Simulation summary

formula; space group; case; functional; remark; result
MnFe6Si; Cmmm; -; r2SCAN; -; net magnetic moment 1.2 μB/atom
HfWO4; P2/c; -; r2SCAN+rVV10; -; "density 10.11 g/cm³; energy above competing phases 218 meV/atom; cohesive energy 7.20 eV/atom; states at Fermi level 0.02 per eV per atom"
weberite-type Ag2NiCrF7; Imma; -; r2SCAN+U; -; "density 5.32 g/cm³; energy above competing phases 9 meV/atom"
h-HfRuP; -; -; r2SCAN; -; volume 15 Å³/atom
(10-1) Ag8Hg3Ge4WO16 surface; No. 1; -; r2SCAN; perhaps lowered by a distortion; surface energy 0.2 J/m2
NaAlTe3; P21/c; (100) surface; band alignment in G0W0 (on r2SCAN's bands); -; "ionisation energy by G0W0 6.04 eV; electron affinity by G0W0 at the most stable face 3.88 eV"
Ag8Nb(BC4N4)7(CN)4; R3; -; r2SCAN; -; volume 19 Å³/atom
Ag8Cd3AuGe4Te12Se4; No. 8; -; r2SCAN+rVV10; -; net magnetic moment 0.0 μB/atom